Simulation summary

Sn2C5Si in R3m by rVV10 → density of states within about 0.2 eV of the Fermi level 0.066 states/eV per atom
InHgO in P4/mmm by SevenNet-l3i5 (machine-learned potential) (remark: doubtful: it relaxed to a cell whose proportions differ from the given one's by over 8%) → lowest optical phonon at the zone centre (negative if imaginary) -47.54 cm⁻¹
CdGa2SnO6 in P-3m1, +2% biaxial strain in the (0001) plane by DFT (LDA) → computed band gap 0.0 eV
LiTaO3 in R-3c, -2.25% uniaxial strain along [1-100] by SevenNet-l3i5 (machine-learned potential) (remark: without LO-TO splitting) → highest zone-center phonon frequency 891 cm-1
SiO2 in Pna21, +2.4% uniaxial strain along [001] by DFT-PBEsol (remark: doubtful) → lattice constant b 7.022 Å
GeHfO4 in P21/c by MACE-MPA-0 (machine-learned potential) → lowest optical phonon at the zone centre (negative if imaginary) 70.09 cm⁻¹
CoRu3Si4 in Pm by DFT-PBE → shortest distance from Co to its first shell of neighbours 2.350 Å, longest distance from Co to its first shell of neighbours 2.431 Å
TiAl3 in P4/mmm by DFT-PBEsol → computed band gap 0.0 eV; vs observed: TiAl3 (phase not stated): band gap = 0 eV (metallic, no gap)